Computed values

| Crystal | Space group | System | Method | Remark | Surface energy γ [J m-2] |
|---|---|---|---|---|---|
| (101)-oriented tetragonal NiGe4 surface | P4/nbm | 5.7 Å thick film | r²SCAN | doubtful | 0.71 |